Computed values

Q: What does vdW-DF2 give for a substitutional As impurity at the Se site (next to 3 Nb) in Nb1 Se4 W1 (P-6m2, #187) (1 out of 16) (remark: doubtful: it includes the strain energy of another functional's geometry)?
A: The ΔE_sub is 1.60 eV.

Task: estimate the PET-OMAD-S (machine-learned potential) result for P substituting for Te in PtTe2 (P-3m1) (1 in 18).
Answer: ΔE_sub 0.45 eV

Q: What does PBE+D3(BJ) give for a substitutional Ta impurity at the Ge site in Ge1 S1 Se1 (P3m1, #156) (1 out of 9)?
A: The ΔE_sub is -2.07 eV.

Task: estimate the rVV10 result for a substitutional P impurity at the Se site in Ge1 Sb2 Se1 Te3 (R3m, #160) (-1.5% biaxial strain in the (0001) plane (indexed on the ordered cell), 1 in 4).
Answer: ΔE_sub 0.73 eV

Q: What does DFT-LDA give for a substitutional Mn impurity at the Ru site in Ni1 Ru1 Si4 (P4/mmm, #123) (1 out of 4) (remark: doubtful: it includes the strain energy of another functional's geometry)?
A: The ΔE_sub is 0.54 eV.

Task: estimate the SevenNet-l3i5 (machine-learned potential) result for a substitutional O impurity at the C site in C1 Hf1 N2 Nb2 (P-3m1, #164) (1 out of 4).
Answer: ΔE_sub -1.46 eV

Task: estimate the SevenNet-l3i5 (machine-learned potential) result for a substitutional Cl impurity at the O site (site 1 of 2) in yttrium scandate (R32, #155) (1 out of 18).
Answer: ΔE_sub 3.42 eV

Q: What does DFT-LDA give for Bi substituting for Se (site 2 of 6) in Ta2Se3Te (P3m1) (1 in 18) (remark: doubtful: it includes the strain energy of another functional's geometry)?
A: The ΔE_sub is 1.87 eV.

Task: estimate the SevenNet-l3i5 (machine-learned potential) result for a substitutional Ni impurity at the Ag site in Ag1 Au1 Sb1 (P4/nmm, #129) (1 out of 8).
Answer: ΔE_sub -0.10 eV

Task: estimate the DFT-LDA result for a substitutional Zr impurity at the Bi site in Bi1 Sb1 Sn1 Te4 (R3m, #160) (1 out of 4) (remark: doubtful: it includes the strain energy of another functional's geometry).
Answer: ΔE_sub -1.08 eV

Q: What does PET-OMAD-S (machine-learned potential) give for a substitutional Ga impurity at the Al site in Al1 Re3 (Cmcm, #63) (1 out of 6)?
A: The ΔE_sub is 0.28 eV.

Q: What does vdW-DF-C09 give for a substitutional As impurity at the Si site (next to 1 Si) in Ba5 Si3 (P4/ncc, #130) (1 out of 12) (remark: doubtful: it includes the strain energy of another functional's geometry)?
A: The ΔE_sub is -1.45 eV.